First-principles data

Formula & Case & Theory & Remark & Calculated mean energy of the second-lowest majority-spin V d level in the gap (above the valence band edge) [eV] & Calculated bottom of the second-lowest majority-spin V d level in the gap (above the valence band edge) [eV] & Calculated top of the second-lowest majority-spin V d level in the gap (above the valence band edge) [eV] & Filling of the second-lowest majority-spin V d level in the gap [%] & Share on V of the second-lowest majority-spin V d level in the gap [%] \\
\hline
4H-SiC (P63mc) with V on 2.78% of the Si sites (1.3×10²¹ cm⁻³) & periodic array of neutral dopants, site beside 4 C (quasi-cubic), at the undoped r2SCAN lattice, site symmetry m, no spin-orbit coupling & TASK on r²SCAN geometries & not checked against measurements; another form is close in energy, and other methods may prefer it & 1.98 & 1.89 & 2.03 & 0.0 & 85 \\